Within r2SCAN+rVV10, one Ar atom in a-SiO₂ after densification (at one cell's bottleneck, in a ring of 8 Si and 8 O atoms, centred 1.9 Å from the nearest atom of the undisturbed glass, closest contact Ar to O 2.49 Å) (remark: not checked against measurements; the glass is a bond-switching model) is found to have a barrier to permeation (highest point of the easiest path through the glass, relative to the free gas) of 1.56 eV, a barrier to diffusion (highest point of the easiest path through the glass, relative to the lowest site) of 1.81 eV and a zero-point correction to the barrier to permeation of 0.03 eV.